Si substituting for In (site 5 of 5) in In5AlAs6 [Pm] (1 in 10) was studied in hybrid DFT (HSE06) (remark: doubtful: it includes the strain energy of another functional's geometry), where its substitution energy equals 1.59 eV.
Sn_In (site 2 of 2) in Sc₁₂ZrIn₃ intermetallic [P4/mmm] (1 in 6) was studied in r2SCAN+D3(BJ)-ATM (remark: doubtful: it includes the strain energy of another functional's geometry), where its substitution energy equals -0.51 eV.